First-principles data

1. La3Pt6Ga2 (Im-3m): r²SCAN μ_0M_s 0.046 T, spin polarisation at the Fermi level 46 %